Simulation summary

At the SevenNet-0 (machine-learned potential) level, TlY3 (Pm-3m) (-1.5% biaxial strain in the (111) plane) (remark: without LO-TO splitting) shows a highest optical phonon frequency at Γ of 131 cm⁻¹.
At the GGA-PBEsol level, CuNi2Sb (P4/mmm) (remark: without LO-TO splitting) shows a highest optical phonon frequency at Γ of 231 cm⁻¹.